At the PBE0-1/3 level, ordered Cs0.5Rb0.5SbS0.5Te1.5 (P1) (remark: doubtful: it includes the strain energy of another functional's geometry) shows a mixing energy relative to Rb$_2$Sb$_2$STe$_3$ and Cs$_2$Sb$_2$STe$_3$ in the P1 structure of -3.656 meV/atom.